Calculated properties

Calculations on Ga2LuZn (space group P4/mmm, No. 123) with PBEsol yield a Debye characteristic temperature from elastic data of 326.9 K.
Calculations on InY2Ag (space group P4/mmm) with PBEsol yield a Debye characteristic temperature from elastic data of 247.3 K.
Calculations on AlCLaO (space group P6_3mc, No. 186) with PBEsol yield a Debye characteristic temperature from elastic data of 483.7 K.
With PBEsol, we obtain for CN3Ta3Ti (space group Pm, No. 6) a Debye characteristic temperature from elastic data of 603.1 K.
Calculations on CsLi2RbSe2 (space group P4mm, No. 99) with SG4 yield a Debye characteristic temperature from elastic data of 196.3 K.
With PET-OMAD-S (machine-learned potential), we obtain for Al2As3Ga2P (space group Cmm2, No. 35) a Debye characteristic temperature from elastic data of 352.0 K.
With PBEsol, we obtain for S2Se3Te2Zn7 (space group R3m, No. 160) a Debye characteristic temperature from elastic data of 271.6 K.
Calculations on BeMgSe4Zn2 (space group R3m, No. 160) with PBEsol yield a Debye characteristic temperature from elastic data of 282.9 K.
With PBEsol, we obtain for CaMgLaAg (space group F-43m) a Debye characteristic temperature from elastic data of 221.3 K.
With PBEsol, we obtain for CdMnV (space group I4mm, No. 107) a Debye characteristic temperature from elastic data of 408.5 K.
With PBEsol, we obtain for LaLi2NaP2 (space group P-3m1, No. 164) a Debye characteristic temperature from elastic data of 439.7 K.
Calculations on NiAl3 (space group Pmmm) with PBEsol yield a Debye characteristic temperature from elastic data of 433.8 K.